Crystal & Space group & System & Theory & Result \\
\hline
orthorhombic ScTa$_{2}$Ru & Immm, No. 71 & (1 0 0) slab, 9.5 Å thin film & r²SCAN & γ$_{surf}$ 2.6 J m-2 \\
rhombohedral CuAl$_{3}$ & R$\bar{3}$m, No. 166 & (11$\bar{2}$0) slab, 5.6 Å thin film & PBEsol & workfunction 4.3 eV \\